DFT results

Crystal & Space group & Case & Functional & ΔE_OCH$_{3}$* (r2SCAN) [eV] \\
\hline
PdPtTe3 & R-3m & (0001) surface, slab: large & r2SCAN meta-GGA & 1.14 \\